Calculated properties

BN (F-43m), Mg on B's site next to Si on B's site, charge 0 by r2SCAN => Bader atomic charge at a single N site (distance to defect centre: 1.1 Å) -2.27 e, N Bader charge averaged over 2 atoms located 2.1 Å from the center of the defect -2.25 e, N Bader charge averaged over 2 atoms located 2.2 Å from the center of the defect -2.23 e, Bader atomic charge at a single B site (distance to defect centre: 2.9 Å) 2.20 e, Bader atomic charge at a single N site (distance to defect centre: 2.9 Å) -2.25 e, Bader atomic charge at a single N site (distance to defect centre: 3.0 Å) -2.23 e
wurtzite GaN doped with 33.3% Gd on the cation sites, (0001) film at -2% biaxial strain, one quasi-random Ga32Gd16N48 cell, uniform polarization reversal through the layered hexagonal structure by LDA => half the switched polarization along c 119.9 μC/cm²
gallium(III) nitride, Ga-site Au (AuGa), charge +1, spin 3/2, about C3v symmetry, nucleus: N with 4 Ga at 1.94 to 1.95 Å, 4.92 Å from the atom with the most spin, mean of 3 alike by DD-PBE0 on HSE06 geometries => a_iso(¹⁴N) 0.83 MHz, ¹⁴N dipolar HFCC A_dip (A∥ = A_iso + 2A_dip) 0.49 MHz, ¹⁴N nuclear quadrupole coupling constant 0.17 MHz, net spin within the atom's Voronoi cell 0.025 electrons
amorphous TiSi2O6, one NO molecule by rev-vdW-DF2 on r2SCAN+rVV10 geometries (remark: not checked against measurements; a learned potential made the glass; the search can miss sites where the gas takes an electron or reacts; in some cells counted from a lower form of the glass, or the top is approximate, as no saddle converged) => median diffusion barrier over 5 cells (highest point on the lowest-barrier path through the glass, relative to the lowest-energy site) 1.17 eV
alpha-cristobalite SiO2 (101) surface, single silanol coverage 4.9 /nm², reaction O-WCl4* + H2O2 → O-WCl3(OOH)* + HCl (co-reactant's ligand exchange; following O-H* + WCl5 → O-WCl4* + HCl; the grafted W is bonded to one O and one OH of the surface), 1.63 nm² cell by r2SCAN+rVV10 (remark: the saddle may be that of another motion) => Bader charge on the reacting W atom in the transition state 2.50 e, Bader charge on the reacting Cl atom in the transition state -0.42 e
bare θ-TaN(0001), ending in Ta, F atom (in F4Mo; bonded to Mo, and to Ta of the surface; one of 2 alike) of reacted MoF6 (split into F4Mo (on Ta) and 2 × F (on Ta)), coverage 1.12 per nm² by r2SCAN ΔSCF on r2SCAN+rVV10 geometries (remark: not checked against measurements; the surface is metastable, as it has a lower form; other products may be lower) => BE(F 1s) + Φ(adsorbate-free surface) − BE(F 1s, F bonded to Mo in MoF6 gas) -3.00 eV, F 1s BE shift, initial-state part (adsorbate-free surface WF added, reference: F bonded to Mo in gas-phase MoF6) -0.38 eV, electronic relaxation part of the work-function-corrected fluorine 1s XPS shift vs. F attached to Mo in MoF6 vapour (Φ of the adsorbate-free surface added) -2.62 eV
an extra Ti atom in amorphous Al2O3, Fermi level at mid-gap by DD-PBE0 on r2SCAN geometries (remark: not checked against measurements; a learned potential made the glass) => most stable charge state 3 e
gas-phase dissociative ionization e⁻ + Zr(OMe)4(OMe2) → Zr(OMe)4 + Me2O⁺ + 2 e⁻ by ωB97M-V//ωB97X-D3(BJ) (remark: not checked against measurements) => thermodynamic threshold energy at 0 K 10.19 eV
clean Ru(10-10), ordered monolayer of the thiol C4H10S (R-SH → RS* + ½ H2, R = butyl), 4.36 molecules per nm², 1 per cell by BEEF-vdW on rev-vdW-DF2 geometries (remark: this kind of calculation missed its lab check; such changes were mostly too negative) => work function shift relative to the uncoated surface -0.93 eV
vacuum-separated Hf0.5Zr0.5O2 (101) slab containing 10 cation planes and constructed from the non-centrosymmetric orthorhombic structure (space group Pca2_1), polar axis c, Hf and Zr in alternate planes, bare by r2SCAN on r2SCAN+rVV10 geometries (remark: not checked against measurements; it may have no barrier to the lower form; only metastable) => vacuum level on the side the polarization points toward minus that on the opposite side -2.77 eV
In-Ga-O in the amorphous phase (In:Ga at. ratio 1:1), Ga atom (bonded to 4 O; 3.83 Å from the defect) at an O vacancy holding one H (charge -1; as H on metal; the missing O was bonded to 4 In; nearest metals In at 2.0 Å, In at 2.1 Å, In at 2.3 Å, In at 2.4 Å and In at 3.8 Å) by r2SCAN (remark: not checked against measurements; a learned potential made the glass; it may ionize in a larger cell; metals trap two of the electrons, and in HSE06 such forms are almost never as stable as charge +1; without the cell's charged background, about 0.2 eV higher per unit of positive charge; with the core hole its sign may differ) => Ga 1s XPS binding energy shift (initial-state approximation) referenced to the mean of all Ga sites in the defect-free film 0.01 eV, initial-state ΔBE(Ga 1s) vs. the same atom without the defect 0.11 eV
Mn-for-Co substitution at the Si-terminated CoSi2(111) ∥ 2L graphene CSL interface, one solute atom per 1.10 nm², matched at 3:7 surface cells, rotated by 10.9°, graphene strained by 0.1% and 0.1% by r2SCAN+rVV10 (remark: not checked against measurements; an idealized interface, with no sites tried inside the graphene) => free surface segregation energy, bulk CoSi2 substitutional site → CoSi2 fracture surface (negative when surface-bound) -0.46 eV
bare α-Al2O3(0001), reaction GaEt3 → GaEt2* + Et* (dissociative adsorption), 1.37 nm² cell by HSE06-D3(BJ)//r2SCAN+rVV10 (remark: not checked against measurements) => reactant adsorption energy (negative if bound) -2.25 eV, energy of reaction from isolated reactants to product -2.56 eV, reaction energy referenced to the separated reactants, for the most favourable site found -2.81 eV
baddeleyite-type hafnia, W-H pair (W_Hf–H_i), charge +1, spin 1, about C1 symmetry, nucleus: W with 7 O at 2.01 to 2.19 Å, part of the defect and with the most spin by PBEsol on HSE06 geometries (remark: transition-metal guests' couplings missed their lab check; the orbital term is left out, and may be large; the isotropic part lacks core polarization) => anisotropic ¹⁸³W hyperfine coupling constant b (A∥ = a + 2b) 10.7 MHz
β-Si3N4(0001) covered with NH2 (6.0 nm⁻²) and NH (6.0 nm⁻²), band of the Si-N stretch of NH2 bonded to Si (mixed with the motion of the slab's own bonds; 6 modes per cell) at the reacting site after the step N-H* + MoF6 → N-MoF5* + HF, 1.5 nm² cell by rev-vdW-DF2 (remark: other bonds also changed, which the equation doesn't show; the product may have lower forms) => mean length of the bonds involved in the stretch 1.726 angstrom
hydroxylated rutile SnO2(110) with terminal OH at 4.7 nm⁻² and bridging OH at 4.7 nm⁻², reaction O-SnMe3* + H2O → O-SnMe2(OH)* + CH4 (co-reactant's ligand exchange; following O-H* + SnMe4 → O-SnMe3* + CH4; the grafted Sn is bonded to one O of the surface), 1.29 nm² cell by RPBE//r2SCAN+rVV10 (remark: r2SCAN+rVV10 missed its lab check on barriers; other bonds change too; sensitive to the slab's thickness) => activation energy from the adsorbed state 1.62 eV, TS energy vs. separated reactants 1.34 eV, E_a,rev (from adsorbed products) 2.08 eV
amorphous In-Ga-Zn oxide (In:Ga:Zn = 1:4:1), Zn atom (bonded to 5 O; 3.44 Å from the defect) at an O vacancy holding one H (charge +1; as H on metal; the missing O was bonded to 2 Ga and 1 Zn; nearest metals Ga at 1.9 Å, Ga at 1.9 Å, Zn at 2.3 Å, Zn at 3.6 Å and Zn at 3.7 Å) by LAK on r2SCAN geometries (remark: such values missed their lab check; a learned potential made the glass) => QCC C_Q for Zn-67 24.7 MHz
rutile MgF2 (P42/mnm), interstitial Ar by r2SCAN => QTAIM charge of the Ar atom with the defect in the 0 charge state -0.05 e
gaseous InCl2(OSiMe3), name: dichloro(trimethylsiloxo)indium by binary-encounter-Bethe (BEB) theory on G0W0 levels//ωB97X-D3(BJ) (remark: not checked against measurements) => electron kinetic energy at the ionisation cross-section peak (E_peak) 74 eV
Ir(111)-(2×2)-O (θ = 1/4, fcc sites), Cl atom (bonded to In) of intact adsorbed InCl3, coverage 0.98 per nm² by RPBE ΔSCF on r2SCAN+rVV10 geometries (remark: its lab check passed, but had no case like this; partly dissociated, with a bond stretched by over 18%) => BE(Cl 2p3/2) relative to the Fermi edge with single-line experimental calibration 197.83 eV
Nb on Mo's site beside Cl on S's site in free-standing monolayer 2H-MoS2 by HSE06 (remark: such values missed their lab check) => E(+/0) - E_VBM -0.21 eV, E_CBM - E(+/0) 2.43 eV, (+1/0) transition level referenced to vacuum -6.59 eV, E(0/−) - E_VBM 2.31 eV, E_CBM - E(0/−) -0.08 eV, (0/-1) transition level referenced to vacuum -4.07 eV
a-InGaZnO (In:Ga:Zn = 2:1:2), Zn atom (neighbours O at 1.90, 1.92 and 1.95 Å; nearest metal Ga at 2.88 Å; 1.6 Å from the defect) at an O vacancy with one H 3.8 Å away (charge 0; as H on metal; the missing O was bonded to 2 In and 1 Zn; the metals nearest to the vacant site are Zn at 1.6 Å, Ga at 1.8 Å, Zn at 2.2 Å, Zn at 3.1 Å and In at 3.1 Å) by r2SCAN (remark: a learned potential made the glass; this form is never the stable one in HSE06) => local s spin magnetization inside the PAW sphere 0.022 electrons, α minus β p-electron population in the atom's PAW sphere 0.039 electrons, d spin density integrated over the atom's PAW sphere 0.018 electrons
cubic molybdenum (Im-3m, No. 229), randomly distributed substitutional Nb on Mo sites, 6.0 per 100 lattice sites by PBEsol => typical nearest-neighbor distance d(Nb–Nb) 3.23 angstrom, typical interatomic distance from niobium to the closest molybdenum atom 2.71 angstrom, typical nearest-neighbor distance d(Mo–Mo) 2.69 angstrom
gas-phase reaction TaF5 + HBr → TaBrF4 + HF by PW6B95-D3(BJ)//ωB97X-D3(BJ) (remark: the same calculation in ωB97M-V missed its lab check on activation energies; the saddle lies below the separated products) => ΔH‡ (298 K, singlet path, vs. separated reactants) 22.1 kJ mol⁻¹
wurtzite AlN with O on 6.25% of the anion sites and compensating vacancies on 2.08% of the cation sites, (0001) film at -3% biaxial strain, Al47N45O3 cell, uniform polarization reversal through the layered hexagonal structure by r2SCAN (remark: the same calculation in r2SCAN+rVV10 missed its lab check; real films switch at far lower fields) => forward-switching intrinsic E_c, from the steepest gradient of the energy–polarization path 52.1 MV/cm, intrinsic E_c from the steepest slope of the path (backward) 52.1 MV/cm
gas-phase reaction of Ni(acac)2 with SiH2Cl2 to form Ni(SiHCl2)(acac) and acetylacetone (Hacac), Hacac: acetylacetone (enol), acac: acetylacetonate by transition-state theory with Eckart tunneling on PW6B95-D3(BJ)//ωB97X-D3(BJ) (remark: not checked against measurements; a ground state's spin is unsure; needs a change of spin, so may be far slower) => log₁₀ k_∞ at 100 °C (triplet PES, k_∞ in cm³ molec⁻¹ s⁻¹) -32.8, log₁₀ k_∞ at 200 °C (triplet PES, k_∞ in cm³ molec⁻¹ s⁻¹) -29.1, log₁₀ k_∞ at 300 °C (triplet PES, k_∞ in cm³ molec⁻¹ s⁻¹) -26.7, log₁₀ k_∞ at 400 °C (triplet PES, k_∞ in cm³ molec⁻¹ s⁻¹) -25.0
surface reaction NH3_ads → NH2_ads + H_ads on single-crystal Rh(100) by r2SCAN+rVV10//rev-vdW-DF2 (remark: the same calculation in rev-vdW-DF2 missed its lab check) => activation barrier relative to the adsorbed reactant 0.96 eV, saddle-point energy with respect to the gaseous reactant -0.34 eV
erbium-doped ZrO2 in the polar Pca2_1 phase, Er on 6.25% of cation sites with compensating V_O on 1.56% of O sites, (111) film at -2% biaxial strain, one quasi-random Zr30Er2O63 cell, uniform polarization reversal with oxygen crossing the cation planes, through Pbcm by r2SCAN (remark: not checked against measurements) => activation barrier for ferroelectric switching 132.5 meV per formula unit, ΔE between final and initial polarization states, E_final − E_initial, with dopants kept on their original sites 7.3 meV per formula unit, half the switched polarization along c 67.0 μC/cm²
aqueous half-reaction [TiF(OH)4]⁻ + H2O + H⁺ + e⁻ → [TiF(OH)3(H2O)2]⁻ by ωB97M-V/SMD//B3LYP-D4 with no outer waters (remark: this method missed its lab check; the method's mean absolute error on like measurements is 0.49 V) => E⁰ vs. standard hydrogen electrode -0.55 V
one Co adatom on free-standing monolayer 1T-PtSe2 with one Pt vacancy by RPBE on r2SCAN+rVV10 geometries (remark: not checked against measurements; the top is a crossing of two electronic states; a trap on the path costs more to leave; from below, a trap on the path costs more to leave; leaving the opening costs more; this method shows no barrier at that structure) => permeation barrier through the sheet from the upper side, relative to the adsorption site where the atom lands -0.03 eV
germanium substituting for aluminum at the Σ5 (310)[001] symmetric tilt grain boundary in θ-CuAl2, one solute atom per 0.91 nm² by r2SCAN (remark: not checked against measurements) => min E_seg vs. substitutional solute in bulk CuAl2 (E_seg < 0: segregation favored) -0.17 eV
the aqueous cleavage of the Ge-Ge bond of GeH2(OH)-GeH3 (a cluster model of germanium) by OH⁻ with N(CH3)4⁺, 3 further explicit waters, etchant at 1 mol/L, its parts already together, associative path by ωB97M-V/SMD//B3LYP-D4 (remark: this method missed its lab check) => Gibbs free energy of the product complex relative to the separated reactants at 25 °C 6.2 kJ mol⁻¹